reconstruction of clean monoclinic HfO2(001) in which S was then put in place of O at 2.8 per nm², recoil ejection of Hf from the surface, outward normal recoil of Hf (4 Hf-O, 2 Hf-S surface bonds, depth 1.16 Å below the top atom), cell area 1.06 nm², 0 K | PBEsol on r2SCAN geometries (remark: not checked against measurements) | single-point removal energy of neutral Hf with no geometry optimization 22.01 eV